DFT results

(100)-oriented NbPd7 surface (space group I4/mmm), 5.9 Å film by r2SCAN+SOC -> WF 4.72 eV
ZrTiSi (space group P31m), Ga at the Si position (next to 6 Ti and 3 Zr), 1 in 9 by DFT (LDA) (remark: doubtful: it includes the strain energy of another functional's geometry) -> substitutional energy 1.35 eV
Mg2VBr6 (space group C2/m), free-standing 2D crystal, 2 layers by r2SCAN+D3(BJ) -> calculated band gap 2.40 eV
Pd4In3Al (space group P4/mmm), neutral Pd-on-In antisite (next to 1 Al, 5 In and 8 Pd), 32-atom cell, from the pure elements by r2SCAN+D3(BJ) (remark: doubtful: it includes the strain energy of another functional's geometry) -> formation energy 0.40 eV
(11-20)-oriented GaAlSe3 surface (space group R3c), 9.7 Å film by DFT-HSE06 (remark: doubtful: the cells may differ in a second way, such as a distortion that only some of them made, so their differences needn't come from the stated change) -> calculated Eg (direct) 2.311 eV
(100)-oriented YMnVSi2 surface (space group I-4m2), 5.7 Å film by DFT-PBEsol (remark: doubtful) -> WF 4.08 eV
La2ZnGe (space group Fm-3m), neutral Zn-on-La antisite, 32-atom cell by vdW-DF2 (remark: doubtful: the average over energy may be far from the value at the Fermi level itself, and can even change the other way) -> density of states within about 0.4 eV of the Fermi energy 0.776 states/eV per atom
LiLaAg2P2, slab model of the (10-10) surface, about 15 Å thick (on the ordered crystal's own axes), with In for the outermost Ag by DFT-HSE06 (remark: doubtful: this k-mesh is coarse for a metal) -> WF 4.73 eV
Sc2S3 (space group Fddd), vanadium at the Sc position (site 1 of 2), 1 in 16 by r2SCAN+D3(BJ) -> substitutional energy 2.87 eV
6H-ZnS, Au at the Zn position (site 1 of 3), 1 in 24 by N12 (remark: doubtful: the moment doesn't fit the electron count, so bands are partly filled on this k-mesh) -> cell spin magnetic moment 0.557 μB, max. atomic spin moment ms 0.149 μB
TiMo2Al2 (space group P4/mbm), (100) surface, 6.7 Å film by TM -> density of states within about 0.2 eV of the Fermi energy 0.854 states/eV per atom
ZrO2 (space group P42/nmc), Gd substituting for Zr, 1 in 8 by DFT-PBEsol -> substitutional energy 2.38 eV